crystal & symmetry & case & theory & remark & result \\
\hline
C8H10BrNO & P-1 & - & evGW@r2SCAN & - & calculated band gap 6.31 eV \\
Sr2BiNbO6 & C2/m & - & r2SCAN meta-GGA & - & mean electron mass 0.49 m_e \\
Nb2Fe3Pt3 & Pmmm & - & MGGAC & - & net moment 0.50 μB/atom \\
Li3NbS3Se & R3m & - & r2SCAN meta-GGA & doubtful & hole mass (harmonic mean over directions) 2.125 m_e \\
CaFeSb2 & P4/nmm & under 2 GPa pressure & GGA-PBEsol & - & lattice constant a 4.236 Å; lattice constant c 9.747 Å; density 6.445 g/cm³; mean distance to the nearest neighbour 2.801 Å; shortest distance from Ca to its first shell of neighbours 3.177 Å; longest distance from Ca to its first shell of neighbours 3.244 Å \\
C9H8ClNO3 & P-1 & under 3 GPa pressure & rVV10 & - & calculated band gap 2.51 eV \\
Au2InSn & P4/mmm & - & DFT-LDA & - & energy of formation -0.06 eV/atom \\
Li2ScAlO4 & R-3m & - & r2SCAN meta-GGA & - & calculated band gap 3.99 eV \\
Rb4IrS4 & C2/m & keeping the Cs4IrS4 lattice & HSE06 hybrid DFT & doubtful & calculated band gap 0.78 eV \\
Ba2FePtO6 & Fm-3m & biaxially strained by +0.8% in the (110) plane & HSE06 hybrid DFT & - & calculated band gap 0.00 eV \\
TaVIr2 & P4/mmm & P4/mmm site ordering, fraction of unlike pairs = 0% & GGA-PBEsol & - & density of states within about 0.4 eV of the Fermi level 0.871 states/eV per atom \\
SrZrTeO6 & P312 & under 3 GPa pressure & HSE06 hybrid DFT & - & volume 14.4 Å³/atom \\
NaCrTe2 & R-3m & - & r2SCAN meta-GGA & - & volume 31.7 Å³/atom \\
Fe4NiGa2 & R-3m & biaxially strained by -1.5% in the (0001) plane & optB88-vdW & - & net moment 1.17 μB/atom \\
Sc4NiIn3 & P4/mmm & ferromagnetic (100) sheets with alternating magnetization & GGA-PBEsol & - & volume 19.9 Å³/atom \\
LiAgC2 & P-6m2 & biaxially strained by +1.5% in the (0001) plane & GGA-PBEsol & - & hole mass (harmonic mean over directions) 1.324 m_e; energy relative to the unstrained cell 0.244 meV/atom; mean in-plane stress, positive in tension 0.785 GPa \\
Sn3S4Se2 & - & isolated sheet, biaxial strain ε_∥ = +3% & r2SCAN meta-GGA & doubtful & mean electron mass 0.38 m_e \\
C6H5ClN2 & P-1 & under 2 GPa pressure & PET-OMat-S+D3(BJ) (machine-learned potential) & without LO-TO splitting & top optical phonon 3187 cm-1 \\
Zr2Pt2GaAl & P-6m2 & +6.75% shear strain between [1-100] and [0001] & SG4 & - & calculated band gap 0.00 eV \\
Ni3RhPt4 & I4/mmm & - & GGA-PBEsol & - & calculated band gap 0.00 eV \\
La4AsTe7 & P-4m2 & - & GGA-PBEsol & - & lattice constant a 4.407 Å; lattice constant c 18.40 Å; density 7.081 g/cm³; mean distance to the nearest neighbour 3.200 Å \\
Sr4PBiO & I4mm & - & r2SCAN meta-GGA & doubtful & hole mass (harmonic mean over directions) 0.359 m_e \\
W5Te8 & C2/m & - & r2SCAN meta-GGA & - & volume 24.1 Å³/atom \\
CaPdGa2Ge & I4mm & - & HSE06 hybrid DFT & - & calculated band gap 0.00 eV \\